HISS run on (010)-oriented orthorhombic Ag2Te3 surface [#71], 4.3 Å thick (remark: doubtful: it includes the strain energy of another functional's geometry) finished: surface energy = 0.4 J/m²
optB88-vdW run on (100)-oriented orthorhombic AlAgS2 surface [#33], 6.6 Å thick (remark: doubtful: it includes the strain energy of another functional's geometry) finished: surface energy = 0.5 J/m²
WC run on Ti2HfNb2C5 [R3m], neutral Hf vacancy, 40-atom cell, from the pure elements (remark: doubtful: it includes the strain energy of another functional's geometry) finished: defect formation energy = 8.1 eV
vdW-DF3-opt1 run on orthorhombic Al2CuIr [#67] finished: density of states within about 0.4 eV of the Fermi level = 0.097 states/eV per atom
HSE06 run on rhombohedral InZn3ScO6 [#160], Al_Zn defect (site 3 of 3), on 1 of 9 sublattice sites finished: calculated widest gap near the Fermi level = 3.073 eV, calculated gap between filled and empty levels = 0.000 eV
r2SCAN run on (010)-oriented monoclinic InAg2Sr2 surface [#15], 12.2 Å thick (remark: doubtful: it includes the strain energy of another functional's geometry) finished: surface energy = 0.8 J/m²
r2SCAN run on (110)-oriented cubic GaCo2Ir surface [#216], 6.2 Å thick finished: net moment = 1.1 μB per atom
r2SCAN+D3(BJ) run on tetragonal ScAsS [#129], neutral V_Sc defect, 48 atoms per supercell, pure elements as reference (remark: doubtful) finished: defect formation energy = 7.0 eV
HISS run on (100)-oriented tetragonal Al2InNP2 surface [#119], 9.4 Å thick finished: calculated smallest direct gap = 1.586 eV
TPSS run on monoclinic V7ScTa4 [#10], dopants on mutually distant sites (remark: doubtful: the average over energy may be far from the value at the Fermi level itself, and can even change the other way) finished: density of states within about 0.4 eV of the Fermi level = 1.371 states/eV per atom
HSE06 run on cubic CoNbSi [#216], Ni_Co defect, on 1 of 16 sublattice sites (remark: doubtful) finished: net spin moment of the cell = 0.169 μB, largest spin moment on one atom = 0.015 μB
HSE06 run on K2S3 [Cmc21], (100) surface, 3.6 Å film finished: surface energy = 0.3 J/m²